crystal & space group & theory & net magnetic moment μ [μB per atom] \\
\hline
Ta$_{7}$Cs$_{8}$SbF$_{48}$ & R-3, No. 148 & r2SCAN meta-GGA & 0.0 \\
Li2InAs & Fm-3m & r2SCAN+rVV10 & 0.0 \\
bismuth orthoborate (BiBO$_{3}$) & R-3c, No. 167 & HSE06 hybrid DFT & 0.0 \\
potassium tetrafluoroaurate (KAuF$_{4}$) & I4/mcm, No. 140 & r2SCAN+rVV10 & 0.0 \\
K3CuAu2As2 & C2/m & r2SCAN meta-GGA & 0.0 \\
Cs3BaHTe2 & I4mm & r2SCAN meta-GGA & 0.0 \\
CuLiS & P6$_{3}$/mmc, No. 194 & r2SCAN+rVV10 & 0.0 \\
Fe$_{6}$CN$_{2}$ & C2/m, No. 12 & r2SCAN meta-GGA & 0.6 \\